Computed values

* MoC (P-6m2), solute La atoms, element-rich limits at μi = μi(pure element) or where a vacancy formation energy reaches zero, other compounds neglected: r2SCAN (remark: this method missed its lab check; this route is in doubt) activation energy for Mo-vacancy-mediated diffusion at equilibrium under Mo-rich conditions, referenced to the most stable site 7.61 eV, activation energy for Mo-vacancy-mediated diffusion at equilibrium under C-rich conditions, referenced to the most stable site 7.18 eV